{"compound": "In2Ga2N3As", "space_group": "P3m1", "system": "(11-20) surface plane, 8.9 Å film", "method": "hybrid DFT (HSE06)", "IP [eV]": 5.0}
{"compound": "ordered Cd0.5Zn0.5Se", "space_group": "Pmn21", "system": "(100) surface plane, 8.2 Å film", "method": "rev-vdW-DF2", "IP [eV]": 6.0}